DFT results

TiMo2ReS8 (Pmm2), neutral Ti-on-Mo antisite (site 1 of 2), 24-atom cell, from the pure elements; optB88-vdW (remark: doubtful: it includes the strain energy of another functional's geometry); defect formation enthalpy ΔH_f: -2.33 eV
ordered W0.75Mo0.25N (P3m1), neutral B interstitial, relative to the pure elements, supercell of 32 atoms; PET-OMAD-S (machine-learned potential); defect formation enthalpy ΔH_f: 0.54 eV
Al6P5As (P-4m2), neutral P on the As site, relative to the pure elements, supercell of 48 atoms; r2SCAN+rVV10 (remark: doubtful: it includes the strain energy of another functional's geometry); defect formation enthalpy ΔH_f: -0.28 eV
C15b CaMgNi4, neutral Ni on the Mg site, relative to the pure elements, supercell of 24 atoms; PBE (remark: doubtful: it includes the strain energy of another functional's geometry); defect formation enthalpy ΔH_f: 1.19 eV
ordered InP0.5As0.5 (P-4m2), neutral In on the P site, relative to the pure elements, supercell of 32 atoms; r²SCAN; defect formation enthalpy ΔH_f: 2.48 eV
ordered Ga0.6Al0.4P (Cm), neutral P vacancy (site 2 of 5), relative to the pure elements, supercell of 30 atoms; PBEsol; defect formation enthalpy ΔH_f: 4.00 eV
ordered Mg0.5Cd0.5Se (I-42d), neutral Mg vacancy, relative to the pure elements, supercell of 32 atoms; PBE (remark: doubtful: it includes the strain energy of another functional's geometry); defect formation enthalpy ΔH_f: 4.67 eV
NbW2MoS8 (Pmm2), neutral O interstitial, relative to the pure elements, supercell of 24 atoms; PBE (remark: doubtful: it includes the strain energy of another functional's geometry); defect formation enthalpy ΔH_f: 1.29 eV
KLaHf2O6 (I-42m), neutral O vacancy (4-fold site), relative to the pure elements, supercell of 40 atoms; vdW-DF-C09 (remark: doubtful: it includes the strain energy of another functional's geometry); defect formation enthalpy ΔH_f: 7.06 eV
ZrNi4Zn (F-43m), neutral Zr on the Zn site, relative to the pure elements, supercell of 24 atoms; LDA (remark: doubtful: it includes the strain energy of another functional's geometry); defect formation enthalpy ΔH_f: -0.25 eV
GaAs (Cmc2_1), neutral H interstitial, (10-10) biaxial strain ε = +1%, 32-atom cell, As-rich limit; PBEsol; defect formation enthalpy ΔH_f: 1.57 eV
TiPt2S2Se4 (P3m1), neutral Ti vacancy, relative to the pure elements, supercell of 36 atoms; PET-MAD-S 1.6 (machine-learned potential) (remark: doubtful: it includes the strain energy of another functional's geometry); defect formation enthalpy ΔH_f: 5.93 eV
Zn2SiO4 (I-42d), neutral Si vacancy, 28-atom cell, from the pure elements; PBE (remark: doubtful: it includes the strain energy of another functional's geometry); defect formation enthalpy ΔH_f: 13.53 eV
SnGeSi10 (Cm), neutral Si vacancy (site 2 of 10), 36-atom cell, from the pure elements; PBEsol; defect formation enthalpy ΔH_f: 1.45 eV
KMo2AgC2 (P-6m2), neutral C vacancy, relative to the pure elements, supercell of 24 atoms; SevenNet-0 (machine-learned potential); defect formation enthalpy ΔH_f: 0.95 eV
LiAsSe2 (C2/m), neutral Se vacancy (6-fold site), relative to the pure elements, supercell of 32 atoms; PBEsol; defect formation enthalpy ΔH_f: 1.13 eV